compound & method & remark & D(0 K) [eV] \\
\hline
gas-phase dissociation InMe3(OMe2)⁻ (in loosely held pieces) → InMe3⁻ + Me2O & ωB97M-V//ωB97X-D3(BJ) & not checked against measurements; the ion is at best metastable; a dipole-bound anion wouldn't show in this basis & 0.20 \\